First-principles data

We ran rev-vdW-DF2//r2SCAN+rVV10 on the reaction Te (adatom) + As (top layer) → Te (top layer) + As (adatom) (an adatom's exchange into the top layer) on bare GaAs(110) (1.35 nm² supercell) (remark: not checked against measurements) and found that its ΔrE is 0.13 eV.